Simulation summary

With r2SCAN, we obtain for the calcium copper tin sulfide CaCu2SnS4 [I-42m] a frequency of the highest polar LO mode of 365 cm-1.
With r2SCAN, we obtain for the copper scandium sulfide CuScS2 [C2/m] a frequency of the highest polar LO mode of 376 cm-1.
With r2SCAN, we obtain for YF3 (yttrium fluoride) [P-3c1] a frequency of the highest polar LO mode of 503 cm-1.
Calculations on perovskite barium hafnium sulfide with r2SCAN yield a frequency of the highest polar LO mode of 384 cm-1.
Calculations on MnZnGeO4 [Pnma] with r²SCAN+U and PBEsol+U yield a frequency of the highest polar LO mode of 814 cm-1.
Calculations on Li2BeF4 [R-3] with r2SCAN yield a frequency of the highest polar LO mode of 920 cm-1.
Calculations on the rubidium erbium oxide RbErO2 [R-3m] with r2SCAN yield a frequency of the highest polar LO mode of 507 cm-1.
With r²SCAN+U and HSE06, we obtain for the barium niobium tungsten oxide Ba2NbWO6 [Fm-3m] a frequency of the highest polar LO mode of 640 cm-1.
With r2SCAN, we obtain for Cs3B12H12Br [R-3m] a frequency of the highest polar LO mode of 2588 cm-1.
With r²SCAN and r²SCAN+rVV10, we obtain for the magnesium mercury telluride MgHgTe2 [P-4m2] a frequency of the highest polar LO mode of 277 cm-1.
With r²SCAN and r²SCAN+rVV10, we obtain for CaLaCuSe3 [Cmcm] a frequency of the highest polar LO mode of 233 cm-1.
Calculations on ScSb3Te6 [R-3m] with r²SCAN and r²SCAN+rVV10 yield a frequency of the highest polar LO mode of 205 cm-1.